First-principles data

When a native Se interstitial in BeSe₄Zn₃ (space group P4̄3m, no. 215) is calculated with r2SCAN with HSE06 band edges, the transition level above valence band (+2/+1) is 0.24 eV, the transition level below conduction band (+2/+1) is 2.74 eV, the transition level above valence band (+1/0) is 0.47 eV, the transition level below conduction band (+1/0) is 2.52 eV, the transition level above valence band (0/-2) is 2.49 eV and the transition level below conduction band (0/-2) is 0.49 eV.
We ran DFT-HSE06 on N incorporated on the O sublattice in alpha-PbO2-type O₂Sn and found that its transition level above valence band (+3/+2) is 0.79 eV, its transition level below conduction band (+3/+2) is 2.34 eV, its transition level above valence band (0/-1) is 2.84 eV and its transition level below conduction band (0/-1) is 0.29 eV.
When Te on the Zn site in SeTeZn₂ (space group P3m1, no. 156) (1b position, fractional coordinates 1/3, 2/3, 0.47) is calculated with DFT-HSE06 (remark: further charges may be stable), the transition level above valence band (+2/+1) is 0.22 eV, the transition level below conduction band (+2/+1) is 1.28 eV, the transition level above valence band (+1/0) is 0.55 eV, the transition level below conduction band (+1/0) is 0.95 eV, the transition level above valence band (0/-2) is 1.18 eV and the transition level below conduction band (0/-2) is 0.32 eV.
We ran r2SCAN with HSE06 band edges on Al incorporated on the Zn sublattice in Cd₄S₅Zn (space group R3m, no. 160) and found that its transition level above valence band (+1/0) is 2.17 eV and its transition level below conduction band (+1/0) is 0.03 eV.
When Y vacancy in Y3Au3Sb4 (space group I-43d) is calculated with r2SCAN with HSE06 band edges (remark: further charges may be stable), the transition level above valence band (0/-1) is 0.14 eV, the transition level below conduction band (0/-1) is 0.83 eV, the transition level above valence band (-1/-3) is 0.53 eV and the transition level below conduction band (-1/-3) is 0.44 eV.
When Zn incorporated on the Ga sublattice in inverse spinel Ga₂MgO₄ (space group Imma, no. 74) (Wyck. 4e, frac. coords [0, 0.25, 0.63]) is calculated with DFT-HSE06 (remark: further charges may be stable), the transition level above valence band (0/-1) is 0.86 eV and the transition level below conduction band (0/-1) is 3.69 eV.
We ran DFT-HSE06 on a H interstitial in CaCuP (space group P6₃/mmc, no. 194) and found that its transition level above valence band (0/-1) is 0.01 eV and its transition level below conduction band (0/-1) is 0.40 eV.
We ran DFT-HSE06 on Mg incorporated on the Y sublattice in wakefieldite (O₄VY) and found that its transition level above valence band (+1/-1) is 1.18 eV and its transition level below conduction band (+1/-1) is 3.39 eV.
When Sn on Te's site in Te2SO7 (space group Pmn21) is calculated with r2SCAN+rVV10 with HSE06 band edges (remark: further charges may be stable), the transition level above valence band (0/-2) is 3.06 eV and the transition level below conduction band (0/-2) is 1.90 eV.
When a defect pair of Ge incorporated on the Al sublattice and a native N interstitial in w-AlN is calculated with DFT-HSE06 (remark: the host may rearrange around Ge_Al–N_i(-4); Ge_Al–N_i(-4) may not be converged), the transition level above valence band (-2/-4) is 5.40 eV and the transition level below conduction band (-2/-4) is 0.20 eV.
We ran DFT-HSE06 on Sc incorporated on the Mg sublattice in MgO₃Se (space group Pnma, no. 62) and found that its transition level above valence band (+1/-1) is 3.53 eV and its transition level below conduction band (+1/-1) is 2.09 eV.
When Li incorporated on the Ca sublattice in orthorhombic AsCa₃N (8d site (0.22, 0.02, 0.72)) is calculated with r2SCAN with HSE06 band edges, the transition level above valence band (0/-1) is 0.01 eV and the transition level below conduction band (0/-1) is 1.69 eV.
When a H interstitial in O₁₆Sn₇Ti (space group Immm, no. 71) is calculated with r2SCAN with HSE06 band edges (remark: further charges may be stable), the transition level above valence band (+1/0) is 2.81 eV and the transition level below conduction band (+1/0) is 0.58 eV.
When Zr on La's site in Ba2LaNbO6 (space group C2/m) is calculated with DD-RSH-CAM, the transition level above valence band (+2/+1) is 1.23 eV and the transition level below conduction band (+2/+1) is 4.51 eV.
When Mg on In's site next to a vacancy of In in bixbyite In2O3 (space group Ia-3) is calculated with PBE0, the transition level above valence band (0/-1) is 1.97 eV and the transition level above valence band (-1/-3) is 2.93 eV.
We ran r2SCAN with HSE06 band edges on Se incorporated on the P sublattice in NaP (space group P2₁2₁2₁, no. 19) (crystallographic site 4a located at 0.15, 0.18, 0.12) and found that its transition level above valence band (+1/0) is 0.69 eV, its transition level below conduction band (+1/0) is 0.86 eV, its transition level above valence band (0/-1) is 1.10 eV, its transition level below conduction band (0/-1) is 0.45 eV, its transition level above valence band (-1/-2) is 1.41 eV and its transition level below conduction band (-1/-2) is 0.14 eV.